We ran RPBE on rescaled PBEsol geometries on the step running along the [0001] direction on the (10-10) facet of hexagonal Co (P6_3/mmc, no. 194) (unreconstructed, terrace ending in a close pair of planes, one layer high, from the vicinal (2-1-10) surface with terraces 3.7 Å wide, lowest-energy edge termination in PBEsol, whose least coordinated atom is Co with 7 neighbours) (remark: the same calculation in r2SCAN+rVV10 missed its lab check) and found that its step formation energy E_step per unit cell along the step is 494 meV and its ledge energy per unit length is 121.4 meV/Å.